crystal; space group; system; method; remark; result
HfZrAu4Cu2Zn4; C2/m; -; AM05; -; heat of formation -0.27 eV per atom
Be2CdS2Se; Cmc2_1; -; DFT-PBEsol; without LO-TO splitting; highest-frequency Γ mode without LO–TO splitting 568 cm⁻¹
TlInCl3; R3; +0.75% biaxial strain in the (0001) plane; DFT-PBEsol; -; mean atomic volume 31.1 A^3/atom
HfMoGaC; P-3m1; -; hybrid DFT (HSE06); doubtful: it includes the strain energy of another functional's geometry; heat of formation -0.50 eV per atom
MgZnO2; Pmn21; +0.8% biaxial strain in the (001) plane; MACE-MPA-0 (machine-learned potential); -; "strain energy 0.686 meV/atom; mean in-plane stress (negative in compression) 1.071 GPa"
RuRh4Al5; P4/m; -; HSE12s+SOC; -; calculated band-gap energy 0.00 eV
zinc blende BeSe; -; [001]–[110] shear strain: +3.38%; PBEsol on HSE06 bands + SOC; -; "direction-averaged μe at room temperature 462.0 cm² V⁻¹ s⁻¹; hole mobility at room temperature averaged over x, y and z 349.1 cm² V⁻¹ s⁻¹"
Rb2NaLiZn2Se4; C222; -; DFT-PBEsol; -; calculated minimum direct energy gap 1.590 eV
PbSi3CGe3; Amm2; (010) in-plane biaxial strain of +1.5%; hybrid DFT (HSE06); -; calculated band-gap energy 0.00 eV
KAlSbH; R3m; -; AK13; doubtful; conduction-band effective mass 0.21 m0
IrNiCuAl; F-43m; -; HISS; -; mean atomic volume 12.2 A^3/atom
KGaSe2; C2/c; (001) in-plane biaxial strain of +1.6%; DFT (r2SCAN); -; mean atomic volume 31.1 A^3/atom
InP; P-6m2; -; RPA@r²SCAN; -; energy relative to zinc blende 446.3 meV/atom
V2CuAl; I4/mmm; -; hybrid DFT (HSE06); -; calculated band-gap energy 0.00 eV
TiFeCoIn; F-43m; -; DFT (r2SCAN); -; mean atomic volume 13.6 A^3/atom
AuCoP; F-43m; -; DFT-PBEsol; -; ΘD (elastic) 242.0 K
In2Ga5P3As4; R3m; -; hybrid DFT (HSE06); -; calculated band-gap energy 1.35 eV
PbMg4SeTe4; I4/mmm; -; PET-MAD-S 1.6 (machine-learned potential); -; mean atomic volume 27.0 A^3/atom
CsRb2InBr4; P2/m; +3.6% strain applied along the [010] axis; DFT (r2SCAN); without LO-TO splitting; highest-frequency Γ mode without LO–TO splitting 102 cm⁻¹
Cd2SnSiAs4; I-4; -; r²SCAN+D3(BJ)-ATM; -; mean atomic volume 25.8 A^3/atom
HfTa3C4; Cmmm; -; r²SCAN-L; -; mean atomic volume 11.5 A^3/atom
CsAgPtF6; P312; -; PET-MAD-S 1.6+D3(BJ) (machine-learned potential); without LO-TO splitting; highest-frequency Γ mode without LO–TO splitting 589 cm⁻¹
Ti3SnO8; C222; -; PET-OMat-S+D3(BJ) (machine-learned potential); -; mean atomic volume 12.2 A^3/atom
Al3VO4Cl4; Fmm2; lattice parameters set to Sc3VO4Cl4 values; r²SCAN+D3(BJ); -; max. atomic spin moment ms 1.682 μB